Calculated properties

## tetragonal ScPt₈ (space group I4/mmm)
r²SCAN+SOC results
formation energy: -0.49 eV per atom

## orthorhombic InGa₃Al₂Sb₆ (space group C222)
PBEsol+D3(BJ) results
remark: doubtful: it includes the strain energy of another functional's geometry
formation energy: -0.03 eV per atom